Calculations on silver diffusion via vacancies in NbSi2 (P6222, #180) (Si sublattice, paired with V_Si, rich limits at the elemental references or the onset of spontaneous vacancy formation, other compounds not considered) with RPBE on r²SCAN geometries (remark: the same calculation in r2SCAN missed its lab check; diffusion in real samples may be far faster) yield an activation energy of diffusion with equilibrium vacancies, Nb-rich of 2.17 eV and an activation energy of diffusion with equilibrium vacancies, Si-rich of 2.96 eV.